Calculated properties

crystal & symmetry & case & functional & remark & result \\
\hline
NbRhSb & F4̄3m, cubic & (110) surface, t_film = 4.3 Å & MACE-MPA-0 (machine-learned potential) & - & surface formation energy 1.2 J/m^2 \\
V₁₂GeAs₃ & Fm3̄, cubic & - & rMS-RPBEl & doubtful: it includes the strain energy of another functional's geometry & ΔE_f -0.5 eV per atom \\
MgGa & P-6m2 & (11-20) surface, 6.3 Å film & HSE12 & doubtful & density of states N(E) averaged over approximately E_F ± 0.2 eV 0.349 states/eV per atom \\
ZrAuCu & - & (100) film, t ≈ 8 Å, outermost Au atoms replaced with Pt & WC & - & density of states N(E) averaged over approximately E_F ± 0.2 eV 0.897 states/eV per atom; degree of spin polarisation around E_F 0.91 %; maximum local spin moment 0.046 μ_B \\
YPd6Ga4 & P-6m2 & Zn substituting for Ga (9-fold site), 1 in 12 & HISS & - & density of states N(E) averaged over approximately E_F ± 0.4 eV 0.317 states/eV per atom \\
Pt₅NiAs & Pmmm, orthorhombic & Ga_As, substituted fraction x = 1/4 & r²SCAN & doubtful: the cells may be in different spin or electronic states, so their differences needn't come from the stated change & density of states N(E) averaged over approximately E_F ± 0.4 eV 0.691 states/eV per atom; maximum local spin moment 1.339 μ_B \\
CdAs₂ & I4₁22, tetragonal & Ru_Cd, substituted fraction x = 1/8 & PBEsol+DMFT & - & maximum long-time d-shell magnetic moment in the paramagnetic phase 1.452 μ_B; maximum instantaneous local moment of a d shell 1.898 μ_B \\
ordered Cd₀.₂Zn₀.₈Te & Cm, monoclinic & - & r2SCAN+D4 & - & ΔE_f -0.5 eV per atom \\
Sr3CaAu2P2 & Cm & - & HSE06 & - & cell volume per atom 31 A^3/atom \\
Ba2NiCu & R3m & neutral Cu vacancy, 28-atom cell & HSE06 & - & density of states N(E) averaged over approximately E_F ± 0.4 eV 0.628 states/eV per atom \\
Cu₄Si & I4/m, tetragonal & (110) surface, t_film = 11.9 Å & rev-vdW-DF2 & doubtful: it includes the strain energy of another functional's geometry & surface formation energy 1.8 J/m^2 \\
Sc₅Si₂Te₂ & Cmce, orthorhombic & (110) surface, t_film = 12.9 Å & vdW-DF3-opt1 & - & density of states N(E) averaged over approximately E_F ± 0.2 eV 1.063 states/eV per atom \\